compound & symmetry & theory & mean atomic volume [Å³/atom] \\
\hline
Al4BAs3Sb2 & R3m & DFT-r2SCAN & 23.7 \\